DFT results

AcLiMo6S2Se6 (space group P1, No. 1) was studied in DD-RSH-CAM with spin-orbit coupling, where its computed minimum direct energy gap less the fundamental gap with the dielectric-dependent range-separated hybrid DD-RSH-CAM equals 0.17 eV.
Within DD-RSH-CAM with spin-orbit coupling, C2N4O6TeY6 (space group P-3m1, No. 164) is found to have a computed minimum direct energy gap less the fundamental gap with the dielectric-dependent range-separated hybrid DD-RSH-CAM of 0.00 eV.
Within DD-RSH-CAM with spin-orbit coupling, Ag3InF6 (space group P-31c) is found to have a computed minimum direct energy gap less the fundamental gap with the dielectric-dependent range-separated hybrid DD-RSH-CAM of 0.01 eV.
La2O7Si2 (space group C2/m, No. 12) was studied in DD-RSH-CAM with spin-orbit coupling, where its computed minimum direct energy gap less the fundamental gap with the dielectric-dependent range-separated hybrid DD-RSH-CAM equals 0.10 eV.